Computed values

Zn$_5$Pd$_2$Y (Immm) by r2SCAN -> field gradient Vzz (Y) 9.45 ×10²¹ V/m², field gradient's asymmetry (Y) 0.40, field gradient Vzz (Pd) -5.46 ×10²¹ V/m², field gradient's asymmetry (Pd) 0.57, quadrupole coupling size (Pd) 87.1 MHz, highest NQR line (Pd) 24.7 MHz
C7H6Cl2N2O (P21/c) by r²SCAN+SOC -> valence spin splitting 0.00 meV, valence spin splitting coefficient α 0.00 eV Å, conduction spin splitting 0.00 meV, conduction spin splitting coefficient α 0.00 eV Å
PdCu$_2$Se$_3$ (C2/m) by r2SCAN -> interband ε2 (0.5 eV) 52, interband ε2 (0.75 eV) 42, interband ε2 (1 eV) 28, interband ε2 (1.25 eV) 19, interband ε2 (1.5 eV) 17, interband ε2 (2 eV) 9.4
UInTl$_2$I$_6$ (R3) by r²SCAN+U -> field gradient Vzz (In) 0.81 ×10²¹ V/m², field gradient's asymmetry (In) 0.00, quadrupole coupling size (In) 15.1 MHz, highest NQR line (In) 2.52 MHz